Simulation summary

optB88-vdW//rev-vdW-DF2 gives the reaction Mo(CH2CHCH2)Cp(CO)2* + O* → Mo(CH2CHCH2)(CO)2* + cyclo[CH(O)CHCHCHCH]* on Mo(321) (remark: the same calculation in rev-vdW-DF2 missed its lab check; the barrier may be far too high, as the path may not begin at the reactant's lowest pose; only an estimate, as no saddle converged) a ΔE‡ from the separately adsorbed reactants of 3.95 eV.
rev-vdW-DF2 gives the step in which adsorbed CHNC(CH3)NC and adsorbed O react to give adsorbed CNC(CH3)NC and adsorbed OH on Rh(111) (remark: this method missed its lab check) a ΔE‡ from the separately adsorbed reactants of 1.50 eV.
optB88-vdW//rev-vdW-DF2 gives the step in which adsorbed Ru(OH)F4 and adsorbed H react to give adsorbed RuF4 and adsorbed H2O on Ru(0001) (remark: the same calculation in rev-vdW-DF2 missed its lab check; the saddle is only one stage's, and another may be higher; DFT didn't follow the whole path) a ΔE‡ from the separately adsorbed reactants of 1.21 eV.
optB88-vdW//rev-vdW-DF2 gives the reaction CH2CH2CCCHCHC* + O* → CHCH2CCCHCHC* + OH* on Ir(211) (remark: the same calculation in rev-vdW-DF2 missed its lab check) a ΔE‡ from the separately adsorbed reactants of 1.49 eV.
rev-vdW-DF2 predicts that the reaction of adsorbed Ti(CH3)Cl3 with adsorbed AlI2 to give adsorbed Ti(CH3)Cl2 and adsorbed AlClI2 on Al-terminated γ-TiAl(110) (remark: this method missed its lab check) has a ΔE‡ from the separately adsorbed reactants of 0.44 eV.
rev-vdW-DF2 gives *Al(CH3CH(CH2)CH3)3I + *ScI2 → *Al(CH3CH(CH2)CH3)2I + *Sc(CH3CH(CH2)CH3)I2 over Al3Sc(111) (Al/Sc-terminated) (remark: this method missed its lab check; an adsorbate has partly split; the saddle is only one stage's, and another may be higher; the barrier may be too low, as DFT didn't follow the whole path; DFT didn't follow the whole path) a ΔE‡ from the separately adsorbed reactants of 0.28 eV.
rev-vdW-DF2 predicts that the reaction Ta(CH3)I4* + H* → TaI4* + CH4* on Al-terminated Al3Ta(110) (remark: this method missed its lab check) has a ΔE‡ from the separately adsorbed reactants of 0.74 eV.
rev-vdW-DF2 gives the step HCl* + O* → OH* + Cl* on the (111) facet of Cu (remark: this method missed its lab check; the top lies below the separated reactants or products) a ΔE‡ from the separately adsorbed reactants of -0.01 eV.
rev-vdW-DF2 predicts that the reaction Co(acac)2* + O* → Co(CH3C(O)CHC(CH2)O)(acac)* + OH* on Co(0001) (acac: acetylacetonate) (remark: this method missed its lab check; the barrier may be too low, as DFT didn't follow the whole path) has a ΔE‡ from the separately adsorbed reactants of 0.80 eV.
r2SCAN+rVV10//rev-vdW-DF2 predicts that N2H4* + F* -> NH2NH* + HF* on N/Ti-terminated TiN (100) (remark: the same calculation in rev-vdW-DF2 missed its lab check; freeing the products takes more than this barrier; only an estimate, as no saddle converged; a reactant or product has no intact minimum) has a ΔE‡ from the separately adsorbed reactants of 1.27 eV.